Simulation summary

We ran PBEsol ΔSCF on HSE06 geometries on an O atom (bonded to 4 Hf at 1.95 to 2.36 Å; 3.0 Å from the defect's centre; 2.7 Å into the monoclinic HfO2 from the interface) at an O vacancy (charge +2; 3.5 Å into the monoclinic HfO2 from the interface) in a stack of layer of (001)-oriented m-HfO2 with an amorphous SiO2 underlayer (remark: atoms' shifts narrowly missed their lab check; one small model of the interface; atoms move off their sites; the defect has rebonded away from its first site) and found that its ΔEB(O 1s) relative to the same atom in the defect-free system is 1.22 eV, its O 1s core-level shift in the initial-state approximation, with respect to the same atom in the absence of the defect is 1.23 eV and its contribution of final-state screening to the oxygen 1s XPS shift compared with the same atom without the defect is -0.01 eV.
We ran DFT-HSE06 on the V_B–H_i pair in BN (F-43m) (charge +1, spin 3/2, about C3v symmetry, nucleus: B with 4 N at 1.53 to 1.57 Å, 1.53 Å from the atom with the most spin, mean of 3 alike) (remark: a state with opposed spins is lower; not HSE06's ground state) and found that its ¹¹B quadrupolar coupling constant CQ is 0.36 MHz, its asymmetry of the EFG tensor is 0.02, its spin density integrated over the atom's Voronoi cell is -0.005 electrons, its s-orbital spin population in the atom's PAW sphere is -0.005 electrons and its atomic p spin population ρp (PAW sphere) is -0.011 electrons.
When gaseous GaCl(NH2)2 (name: diamidochlorogallium) is calculated with G0W0@ωB97X-D3(BJ)//ωB97X-D3(BJ), the IE of occupied level 1, numbered from the top with degenerate levels merged is 9.8 eV.
When Hf on Ga's site with added H near the interface of amorphous Al2O3 on β-Ga2O3(-201) (2.3 Å into the β-Ga2O3 from interface 1) is calculated with DFT-HSE06 (remark: one site in one model; its depth differs with its charge), the spin-only total magnetic moment of the supercell, charge state +2 is 0.00 Bohr magnetons.
We ran DFT-r2SCAN on substitutional indium (In_Hf) near the interface in an amorphous HfO2-on-InGa3Zn2O8 stack, both layers amorphous (at a depth of 1.8 Å in amorphous HfO2 from interface 1, 6-fold coordinated by O) (remark: one site in one model; shallow levels aren't counted) and found that its equilibrium charge state for EF = E_VBM of a-InGa3Zn2O8 is 1 e and its most stable charge state when EF lies at the CBM of a-InGa3Zn2O8 is -1 e.
We ran harmonic transition-state theory on RPBE//rev-vdW-DF2 on the reaction MoCp2Cl2* → MoCpCl2* + (Cp)* on Mo(110) precovered with 6.8 Cl per nm² (1.75 nm² cell) (remark: the path may rise further; any barrier to entering the layer is left out; only an estimate, as no saddle converged; may be too fast, as any rise to the separated fragments isn't counted) and found that its decadic logarithm of the reactive sticking coefficient at 300 °C in the absence of blocking by the layer is -27.3.
When interstitial O near the interface of amorphous HfO2 on amorphous Al2O3 (3.2 Å into the amorphous HfO2 from interface 2, bonded to 1 Al + 1 Hf + 1 O at charge +2, bonded to 1 Al + 2 Hf at charge -2) is calculated with DFT-HSE06 (remark: one site in one model; shallow levels aren't counted; includes a wider rearrangement of the stack; its depth differs with its charge), the equilibrium charge state for EF = E_VBM of a-HfO2 is 2 e and the most stable charge state when EF lies at the CBM of a-HfO2 is -2 e.
We ran HSE06//r2SCAN+rVV10 on the Ge monomer on monolayer WS2 (remark: the same calculation in r2SCAN+rVV10 missed its lab check on barriers) and found that its ΔE_hop, easy direction is 0.423 eV.
When WSSe bilayer at 50% of the way from AbA BcB to AbA CaC stacking, upper layer Se-W-S and lower layer S-W-Se (bottom to top) (compressive normal stress of 2 GPa across the layers, letters run bottom to top, capital letters denote anions) is calculated with r2SCAN+rVV10 (remark: not checked against measurements), the GSFE (enthalpy) w.r.t. AbA BcB stacking is 23.42 meV per unit cell and the interlayer separation measured between the facing planes of atoms is 3.202 Å.
We ran DFT-r2SCAN on Na on Ge's site in diamond-cubic Ge (Fd-3m) (charge -3, Na relaxed off the site, like an interstitial beside a vacancy) and found that its distance r(Na–Ge) to the nearest Ge (counting atoms neighbouring Na or its initial position) is 2.76 Å, its Na–Ge distance for the 2nd to 3rd nearest Ge atoms among the neighbors of Na and of its initial site is 2.78 Å, its Na–Ge distance (4th nearest Ge among the neighbors of Na and of its original site) is 2.80 Å, its Na–Ge distance (5th nearest Ge among the neighbors of Na and of its original site) is 3.18 Å and its Na–Ge distance (6th to 7th nearest Ge among the neighbors of Na and of its initial site) is 3.24 Å.
When the reaction Rh(CH2CHCH2)(CO)2* → Rh(CH2CHCH)(CO)2* + H* on Si-terminated MnP-type RhSi(011) (axes b < a < c) precovered with 12.6 Si per nm² (1.58 nm² cell) is calculated with optB88-vdW//rev-vdW-DF2 (remark: the same calculation in rev-vdW-DF2 missed its lab check on clean surfaces' barriers; the surface itself rearranges; the search may have missed a lower arrangement of the layer; it binds differently on the clean surface), the ΔΔE_TS (covered − clean, each vs. gas phase) is 0.58 eV.
When an O atom (bonded to 3 In; 3.81 Å from the defect) at interstitial H (charge -1; as H on metal; nearest metals In at 1.8 Å, In at 2.1 Å, Zn at 3.0 Å, In at 3.1 Å and In at 3.4 Å) in amorphous multicomponent oxide with In, Ga and Zn cations in a mole ratio of 4:1:1 is calculated with DFT-r2SCAN (remark: not checked against measurements; a learned potential made the glass; usually not the lowest form at this charge; without the cell's charged background, about 0.2 eV higher per unit of positive charge; with the core hole its sign may differ), the O 1s binding energy shift in the initial-state approximation, relative to the O mean in the pristine film is -0.20 eV and the O 1s binding energy shift in the initial-state approximation, relative to the same atom without the defect is -0.02 eV.
We ran r2SCAN+rVV10 on the reaction SH* → S* + H* (decomposition of an adsorbed fragment; the group's H moves to a surface Sb atom that is three or more bonds from its site, and its S atom bonds to a surface Sb atom that is bonded to its site) at two bonded surface atoms (Ga-SH and Sb-H) on otherwise clean GaSb(110) (1.58 nm² cell) (remark: not checked against measurements) and found that its reaction energy (negative = exothermic) is 1.73 eV and its reaction energy to the product at the most stable site found is 0.62 eV.
We ran r2SCAN on HSE06 geometries on the Ca_Al–Zr_Al pair in alpha-Al2O3 (R-3c) (charge -1, spin 1/2, about C3 symmetry, nucleus: O with 4 Al at 1.86 to 1.98 Å, 3.42 Å from the atom with the most spin, mean of 3 alike) and found that its nuclear quadrupole coupling constant of ¹⁷O is 2.15 MHz and its spin density integrated over the atom's Voronoi cell is 0.012 electrons.
When the reaction intermediate for cleavage of the Si–Ge bond in SiH2(GeH3)-GeH3 (SiGe cluster model) by HF in aqueous solution (2 further explicit waters, etchant at 1 mol/L, associative path; at this point: adduct) is calculated with ωB97M-V/SMD//B3LYP-D4, the Si(central)–Ge(leaving) Wiberg index is 0.66, the IAO charge on the central Si atom is 0.71 e, the intrinsic atomic orbital (IAO) charge of the departing germanium is -0.03 e and the bond order (Wiberg) of the new Si–F linkage is 0.38.
When Cd_Ce in ceria (CeO2) (Fm-3m) is calculated with DFT-HSE06 (remark: this charge state isn't settled), the shortest Cd–O separation, defect charge +4 is 1.98 Å, the distance of the Cd atom from the lattice site, charge +4 is 0.99 Å, the shortest Cd–O separation, defect charge +3 is 2.23 Å, the distance of the Cd atom from the lattice site, charge +3 is 0.48 Å, the shortest Cd–O separation, defect charge +1 is 2.20 Å and the distance of the Cd atom from the lattice site, charge +1 is 0.48 Å.
When Ir(C2H4)2(acac) adsorbed on Ir(211) precovered with 7.7 CO per nm² (1.82 nm² cell, acac: acetylacetonate) is calculated with rev-vdW-DF2 (remark: this method missed its lab check on clean surfaces), the adsorption energy ΔE_ads (exothermic negative) is -0.93 eV.
When Pd on Zr's site in monoclinic ZrO2 (P21/c) (net spin 0 μB at charge -2 and 1 μB at charge -3) is calculated with HISS (remark: such values missed their lab check), the vertical defect-to-conduction-band transition energy, initial charge -3 is 2.86 eV.
We ran r2SCAN+rVV10 on rescaled r2SCAN geometries on B_i in Nb (Im-3m) (energetically preferred site, surrounded by 6 Nb, B chemical potential set by rhombohedral α-B) (remark: the same calculation in r2SCAN missed its lab check on heats of solution) and found that its solution energy without ZPE correction is -0.03 eV.
We ran r2SCAN+rVV10 on the reaction O-H* + Ta(NMe2)5 → O-Ta(NMe2)4* + HNMe2 (first ligand exchange) on hydroxylated HfO2(-111) (monoclinic) with 2.3 terminal OH, 2.3 bridging OH and 2.3 H2O per square nanometre (slab model with a 1.31 nm² lateral cell) and found that its Ta-O bond length of the newly formed bond in the product is 2.18 Å.
We ran LAK ΔSCF on r2SCAN geometries on a Zn atom (neighbours O at 1.91, 1.97, 2.00 and 2.13 Å; nearest metal Zn at 2.86 Å; 3.69 Å from the defect) at an O vacancy (charge +2; the missing O was bonded to 1 Ga and 3 Zn; nearest metals Zn at 2.3 Å, Zn at 2.8 Å, Zn at 3.3 Å, Zn at 3.3 Å and Zn at 3.6 Å) in amorphous Ga-Zn-O with Ga:Zn = 1:2 (remark: not checked against measurements; a learned potential made the glass; includes a lasting rearrangement of the glass; without the cell's charged background, about 0.2 eV higher per unit of positive charge) and found that its ΔBE(Zn 2p) relative to the Zn mean in the defect-free film is -0.47 eV.
When the reaction HCOOH* → HCOO* + H* on Ru(0001) precovered with 5.9 CO per nm² (1.02 nm² cell) is calculated with rev-vdW-DF2 (remark: this method missed its lab check on clean surfaces' barriers; any barrier to entering the layer is left out), the transition-state energy referenced to the vapor-phase reactant is -0.59 eV.
When Be-doped InSb (F-43m, 9.0×10²⁰ cm⁻³, 6.25% of In sites substituted) (ordered neutral dopants, r2SCAN+rVV10 lattice parameters of the pristine host, spin-orbit coupling neglected) is calculated with DFT-r2SCAN (remark: not checked against measurements), the doped-to-undoped band velocity ratio at the Fermi surface, corrected for supercell band folding is 0.97, the unfolded spectral weight at the Fermi level is 97 %, the Be character of the band at the Fermi surface is 0.8 % and the Fermi-surface band character from the original atom on the dopant site, before substitution is 1.4 %.
We ran HSE06 (relaxed in HSE06) + transition-state theory with r2SCAN prefactors on interstitial H in a non-crystalline In-Ga-Zn mixed oxide (In:Ga:Zn = 2:1:1 by moles of metal) (mean of the samples) (remark: a learned potential made the glass; the activation energy is too high, to judge by measurements) and found that its log10 D (cm²/s) at 100 °C, q = +1 is -18.2.